DFT results

According to harmonic transition-state theory on rev-vdW-DF2, CH₂C(O)CHC(C)O* dissociation to CHC(O)CHC(C)O* + H* at the (111) surface of molybdenum (remark: this method missed its lab check on barriers) has a log10 of the forward rate constant in s⁻¹ (200 °C) of 2.6, a log10 of the forward rate constant in s⁻¹ (300 °C) of 4.5, a log10 of the forward rate constant in s⁻¹ (400 °C) of 5.9 and a log10 of the backward rate constant in s⁻¹ (300 °C, per site at unit coverages) of 4.2.